Formula, Space group, System, Theory, Remark, Result
hexagonal InAuSc, "P6_3/mmc, #194", -, PBEsol, -, volume 19.7 Å³ per atom
tetragonal TlNaCl4, "I4_1/a, #88", -, PBEsol, -, density 3.908 g/cm³; mean distance to the nearest neighbour 2.530 Å; lattice constant a 6.546 Å; lattice constant c 14.64 Å; mean distance from Na to its 8 nearest neighbours 2.986 Å
tetragonal WTaGeSi3, "P4mm, #99", "neutral W on the Ta site, 24-atom cell, from the pure elements", PET-OMAD-S (machine-learned potential), -, defect formation energy 0.29 eV
In2SnGeO7, Cm, -, MACE-MPA-0 (machine-learned potential), -, energy of formation -1.73 eV per atom
cubic Ba4Sb3, "I-43d, #220", -, HSE12, -, density of states within about 0.4 eV of the Fermi level 0.799 states/eV per atom
LuVO4, C2/c, "Pt substituting for Lu, 1 in 4", PBEsol, -, computed gap between filled and empty levels 0.346 eV
(010) monoclinic Bi6Y5La surface, "C2/m, #12", 20.0 Å film, PET-OMAD-S (machine-learned potential), -, surface energy 0.96 J/m²
CsICl6, R-3m, "(11-20) surface, 5.0 Å film", r²SCAN+SOC, doubtful: it includes the strain energy of another functional's geometry, surface energy 0.05 J/m²
(001) monoclinic Rh2CrTe4 surface, "C2/m, #12", 17.8 Å film, HSE06, -, net moment 0.51 μB per atom
RuNi5, Pmmn, "(010) surface, 15.0 Å film", HISS, -, work function 4.04 eV
triclinic ordered Ta0.5Nb0.5C, "P-1, #2", "neutral missing Ta atom (site 2 of 2), 32-atom cell, from the pure elements", PET-OMat-S (machine-learned potential), -, defect formation energy 4.08 eV
Rh3Ni, I4/mmm, -, HSE06, -, computed band gap 0.00 eV
Co4Cu, -, "(110) film, about 12 Å thick ({210} on the underlying cubic axes)", PBEsol+DMFT, -, computed band gap 0.00 eV
trigonal Bi2CuZr6, "P31m, #157", -, PBEsol, -, density of states within about 0.4 eV of the Fermi level 0.841 states/eV per atom
SnSi6CGe6, P1, "neutral Ge vacancy (site 6 of 6), 28-atom cell, from the pure elements", r2SCAN, -, defect formation energy 1.62 eV
Co3Cu4, R-3m, "Ni substituting for Co (site 2 of 2), 16.7% Ni", rMS-RPBEl, -, density of states within about 0.4 eV of the Fermi level 0.631 states/eV per atom; spin polarisation near the Fermi level -44.96 %; net spin moment of the cell 8.919 μB; largest spin moment on one atom 1.812 μB
rhombohedral Zr6O3N, "R3, #146", -, MACE-MPA-0 (machine-learned potential), -, volume 14.8 Å³ per atom
(010) monoclinic Pb3S2Te surface, "C2/c, #15", 6.5 Å film, BLYP, -, work function 4.21 eV
tetragonal AlMn2, "I4/mmm, #139", "Mg substitutional on Mn, 1 in 18", r2SCAN, -, lattice constant a 2.820 Å; lattice constant c 8.743 Å; mean distance from the doped site to its 8 nearest neighbours 2.508 Å; change in volume per atom 2.604 %
tetragonal Ir5Cr, "P4/mmm, #123", "Ni substitutional on Ir (site 2 of 3), 1 in 45", r2SCAN, -, density of states within about 0.4 eV of the Fermi level 0.905 states/eV per atom
triclinic Cu5Pt4Ge, "P-1, #2", "neutral missing Pt atom (next to 7 Cu, 2 Ge and 3 Pt), 30-atom cell, from the pure elements", vdW-DF3-opt1, doubtful: it includes the strain energy of another functional's geometry, defect formation energy 1.40 eV
PtAu, P4/mmm, -, r²SCAN+SOC, -, density of states within about 0.4 eV of the Fermi level 0.809 states/eV per atom
triclinic Zr2Hf2N3, "P-1, #2", "neutral missing Zr atom, 28-atom cell, from the pure elements", HSE06, doubtful: it includes the strain energy of another functional's geometry, defect formation energy 3.14 eV
Ga3Al2P2As3, C2, -, PET-OMat-S+D3(BJ) (machine-learned potential), -, shear modulus (Hill average) 43.15 GPa; Young's modulus (Hill average) 108.7 GPa; Poisson's ratio (Hill average) 0.259; Vickers hardness (empirical estimate) 6.516 GPa
Hf4CN3, P-3m1, "(10-10) surface, 5.5 Å film", PBEsol, -, work function 3.61 eV
orthorhombic Ta2SbO7F, "Cmmm, #65", -, r2SCAN, -, mean electron mass 0.33 electron masses
(001) tetragonal Sn6Co4Y surface, "I-42m, #121", 9.3 Å film, r2SCAN, -, mean distance to the nearest neighbour 2.576 Å; distance between the film's outermost nuclei 8.915 Å; shortest distance between two atoms 2.476 Å
(001) orthorhombic NiScP surface, "Pnma, #62", 3.5 Å film, WC, -, density of states within about 0.2 eV of the Fermi level 0.729 states/eV per atom
Pb4CdS2Te3, Cm, -, r2SCAN, -, mean distance from S to its 5 nearest neighbours 2.962 Å
HfPdIn, P31m, -, LDA, -, density of states within about 0.4 eV of the Fermi level 0.493 states/eV per atom
orthorhombic GaMg2SbN4, "Pmc2_1, #26", -, HSE06, -, hole mass (harmonic mean over directions) 1.380 m_e
cubic PdP3, "Im-3, #204", -, TM, -, density of states within about 0.4 eV of the Fermi level 0.395 states/eV per atom